Computed values

Formula  System  Theory  Remark  Harmonic band position averaged over modes with intensities as weights [1/cm]  Harmonic frequency of the deuterated isotopologue (D replacing H) [1/cm]
low-cristobalite SiO<sub>2</sub>(101) (single-silanol coverage: 4.9 nm⁻²)  band of the O-H stretch of weakly hydrogen-bonded OH bonded to Si (2 modes per cell) at the reacting site before the step O-HfCl3* + HCOOH → O-HfCl2(O2CH)* + HCl (earlier: HfCl4 binds at O-H and loses Cl as HCl), 1.6 nm² supercell  r²SCAN+rVV10  such values missed their lab check in r2SCAN+rVV10  3780  2754